## a-La₂₀.₈Al₁₉.₂O₆₀
r2SCAN+rVV10 results
remark: a learned potential made the glass
mass per unit volume: 5.04 g/cc